transition-state theory on r2SCAN+rVV10 run on otherwise H-covered 4H-SiC(0001) with bilayer steps, reaction C2H5* → H* + C2H4(g) (β-hydride elimination; the group's β H atom goes to the C atom that bore the alkyl) at two neighbouring atoms of a step's edge (C-C2H5 and C-H), 2.62 nm² cell (remark: not checked against measurements; a lower path may exist) finished: log10 of the rate coefficient for crossing the barrier, in s⁻¹, at 1100 °C = 2.5, log10 of the rate coefficient for crossing the barrier, in s⁻¹, at 1350 °C = 4.4, log10 of the rate coefficient for crossing the barrier, in s⁻¹, at 1600 °C = 5.8
PBEsol on r2SCAN geometries run on copper (Cu) (Fm3̄m, #225), substitutional Ti on the Cu site at the (111) extrinsic stacking fault (remark: not checked against measurements) finished: E_seg at the site nearest the fault plane, negative for binding = -0.030 eV
r2SCAN-D4/SMD//B3LYP-D4 with 12 explicit outer waters run on aqueous half-reaction [SnCl2(H2O)4]²⁺ + 2 e⁻ ⇌ [SnCl2(H2O)2] + 2 H2O (remark: the method's mean absolute error on like measurements is 0.30 V) finished: standard reduction potential vs. SHE = 0.08 V
DD-PBE0 run on H_i in a-In-Ga-Zn-O (In:Ga:Zn = 1:1:4), 156-atom cell, configuration 5 (remark: a learned potential made the glass; not checked against measurements) finished: charge transition level ε(+1/-1) below the CBM using the lowest-energy site of each charge state (-1 state restricted to the hydride) = -0.40 eV, CTL (+1/-1) depth from the CBM, most stable site at each charge = -0.18 eV
r²SCAN run on In-Ga-O in the amorphous phase (In:Ga at. ratio 3:1), O atom (bonded to 3 In; 3.39 Å from the defect) at interstitial H (charge -1; as H on metal; nearest metals In at 1.9 Å, In at 2.0 Å, Ga at 3.0 Å, In at 3.1 Å and In at 3.4 Å) (remark: not checked against measurements; a learned potential made the glass; usually not the lowest form at this charge; includes a lasting rearrangement of the glass; without the cell's charged background, about 0.2 eV higher per unit of positive charge; with the core hole its sign may differ) finished: O 1s binding energy shift without final-state effects, relative to the O average in the defect-free film = -0.59 eV, O 1s binding energy shift without final-state effects, relative to the same atom in the absence of the defect = -0.06 eV
DFT-LDA run on monoclinic (P21/c) Hf0.5Zr0.5O2 with Dy on 18.8% of the cation sites and compensating vacancies on 4.69% of the O sites, stress-free, one quasi-random Hf13Zr13Dy6O61 cell finished: ⟨ε^S⟩, static relative permittivity = 17.6, smallest principal value of εr^S (static) = 15.6, intermediate principal clamped static permittivity ε^S = 18.1, maximum principal value of the clamped static dielectric tensor (constant strain) = 19.2
BEEF-vdW on rescaled rev-vdW-DF2 geometries run on Sb in place of one Rh atom 4.5 Å below the stepped Rh(211) surface (remark: the same calculation in rev-vdW-DF2 missed its lab check on pure metals) finished: energy change on replacing one rhodium atom with antimony drawn from gaseous SbH₃ less 3/2 H₂, the removed atom going to solid rhodium = -1.68 eV
r2SCAN+rVV10 on rescaled rev-vdW-DF2 geometries run on Zn in place of one Al atom in the top plane of the Al-terminated θ-CuAl2(001) surface (remark: the same calculation in rev-vdW-DF2 missed its lab check on pure metals) finished: substitutional energy of Zn at the Al site (μ_Zn and μ_Al from the pure solids) = 0.11 eV, segregation energy relative to the equivalent site 4.7 Å below the surface (negative if this site is favored) = -0.18 eV
PBEsol ΔSCF on r2SCAN+rVV10 geometries run on clean Mo(110), C atom (bonded to 2 H, O and C) of intact adsorbed SiMe3(OEt), θ = 0.89 nm⁻² (remark: not checked against measurements) finished: core-level C 1s binding-energy shift (relative to C bonded to 2 H, O and C in gaseous SiMe3(OEt), after adding the adsorbate-free surface's work function) = -0.80 eV
PBE0-D3(BJ) run on gaseous VCl3(NH2) finished: interatomic distance between the central vanadium atom and the chlorine atom of the ligand = 2.151 Å, interatomic distance between the central vanadium atom and the nitrogen atom of the ligand = 1.788 Å, IAO net atomic charge on the central vanadium atom = 1.22 e, Q_Bader of the central V = 1.92 e
scalar-relativistic MP2 run on homonuclear pair of neutral argon atoms in isolation, zero of energy at infinitely separated atoms, lowest electronic state obtained (remark: the same calculation in r2SCAN missed its lab check on noble gases' repulsion below 80 eV) finished: interatomic potential at 3.25 Å = 0.012 eV
TASK on r2SCAN+rVV10 geometries run on short-circuited Ag(001)/BaTiO₃(001)/Ag(001) capacitor with a tetragonal P4mm film, 17 cation planes thick, ending in BaO, fcc Ag strained to fit the film, abrupt single-domain model (remark: the same calculation in HSE06 missed its lab check; sensitive to the k-mesh) finished: electron Schottky barrier height with polarization pointing away from the interface = 1.48 eV, electron Schottky barrier height with polarization pointing toward the interface = 0.57 eV, hole barrier Φh at the interface with negative bound polarization charge = 1.13 eV, p-type Schottky barrier with polarisation pointing towards the interface = 2.03 eV
RPBE run on Co (Fm-3m), Rh on Co's site finished: m_loc (solute) = 0.6 μB, defect-induced magnetic moment change ΔM = -1.0 μB
r2SCAN+rVV10 run on amorphous SiO₂ (4.1 OH/nm²), etch step (*O)2SiF2 + HF(g) → (*O)SiF3 + *OH (HF breaking the Si-O back bond, with a neighbouring group of the surface as the proton's relay; once the site has reacted with 1 HF), site with one Si atom initially bonded to two F (1.57, 1.58 Å) and two O (1.59, 1.61 Å), 1.45 nm² surface cell (remark: one patch of a glass that a learned potential made; one site of one small amorphous model; the surface is metastable, as it has a lower form) finished: length of the Si–F bond formed in the reaction, in the product geometry = 1.57 Å, length of the new O-H bond in the product (shorter of two) = 0.96 Å, length of the new O-H bond in the product (longer of two) = 0.96 Å
rev-vdW-DF2 run on Sc_Mo point defect in suspended monolayer 2H-MoSe₂ (remark: such values missed their lab check) finished: (+1/0) level relative to the valence band maximum = -0.18 eV, (+1/0) level's depth below the conduction band minimum = 1.67 eV, absolute (+1/0) transition level (vacuum level = 0) = -5.71 eV, (0/−1) level relative to the valence band maximum = 0.65 eV, (0/−1) level's depth below the conduction band minimum = 0.85 eV, absolute (0/-1) transition level (vacuum level = 0) = -4.89 eV
r2SCAN+rVV10 run on adsorbed HCl on the hydroxylated (001) surface of monoclinic ZrO₂, with 7.5 bridging OH groups per nm², coverage 0.93 per nm², reacted: split into Cl (on Zr) and H (on O), 1 Cl-H bond opened (remark: not checked against measurements; other products may be lower) finished: reactive adsorption energy relative to the gas-phase molecule (negative = exothermic) = -1.54 eV
r²SCAN run on antipolar Pbca-ZrO₂ with 3.12% of the host cations replaced by barium and 1.56% of the oxygen sites left vacant to compensate, film constrained in plane to the (111) net of the polar phase, biaxially strained by -1%, own lowest-energy orientation, alloy modeled by one Zr₃₁BaO₆₃ SQS (remark: not checked against measurements) finished: min(apc, bpc, cpc) = 5.042 Å, intermediate pseudo-cubic cell parameter = 5.117 Å, longest edge of the pseudocubic cell = 5.277 Å
rev-vdW-DF2 run on gold cluster (n = 2) on a bare AlN(101̄0) substrate, best structure from the search, no reaction with the substrate (remark: the same calculation in r2SCAN+rVV10 missed its lab check) finished: energy gain per atom on clustering of isolated adatoms (positive if clustering is favorable) = 0.66 eV, E_(N−1) + E1 − EN (adsorbed clusters and isolated adatom) = 1.31 eV, excess energy per atom relative to the bulk metal = 0.57 eV, average energy per atom needed to remove all atoms of the cluster from the surface to vacuum as free atoms = 2.80 eV
r2SCAN+rVV10 run on tantalum film strained to the in-plane lattice constant of bare cubic TaN(100) finished: film strain from lattice mismatch, own BCC (100) reference (+ = tensile, − = compressive) = -5.8 %
HSE06 on r2SCAN geometries run on a-InGaZnO₄ (low density, 4.75 g/cc), O atom (bonded to 1 In, 1 Ga and 1 Zn at 1.84 to 2.05 Å) (the lower in coupling of 2 such), defect-free, melt-quenched sample 5 (remark: such values missed their lab check; a learned potential made the glass) finished: electric quadrupole coupling constant C_Q of the O-17 nucleus = 4.72 MHz
PBEsol (partly with r2SCAN force constants) + T-matrix and Boltzmann transport run on zinc-blende GeSi (F4̄3m, #216), Zr substitutional on Si (Zr_{Si}), ordered structure, neutral charge state, off-center Zr, defect concentration 1×10²⁰ cm⁻³, T = 300 K, RTA (remark: the same calculation in r2SCAN missed its lab check; from a small supercell, whose images affect the defect strongly; the real, disordered material conducts heat much less well) finished: phonon frequency at 50% thermal conductivity accumulation = 1.1 THz, phonon MFP Λ at κ_cum/κL = 50% = 1000 nm
r2SCAN-D4//ωB97X-D3(BJ) run on vapor-phase ligand metathesis of B(CH₃)₃ with Zn(C₂H₅)₂ giving B(CH₂CH₃)(CH₃)₂ and Zn(C₂H₅)(CH₃) (remark: not checked against measurements) finished: ΔH_rxn at 298 K = -12.0 kJ/mol
r²SCAN run on dangling bond of N3≡Ga• type near the GaN(0001)/Al₂SiO₅ interface, 0.9 Å into the GaN from interface 1, the Ga face, (0001), of GaN against Al2SiO5, total charge 0, reaction: Ga• + H2 → Ga-H + H (remark: one path at one site in one model; the end was held apart, and is no minimum; the released atom ends up bonded, not free; not checked against measurements) finished: FS energy referenced to the separated reactants, neutral dangling bond and gas-phase H₂ = 1.46 eV
transition-state theory on rev-vdW-DF2//r2SCAN+rVV10 run on clean W(110), tetrakis(ethylmethylamido)hafnium adsorbed on a full inhibitor layer of 3-hexyne (bound by hexyne → C6H9* + ½ H2; 3.4 per nm²), less one molecule per cell,, at a gas pressure of 10 Pa, in a 1.48 nm² simulation cell (remark: not checked against measurements; with estimated vibrations) finished: log10 θ_mol,eq (fractional, non-reactive) at 250 °C = -9.3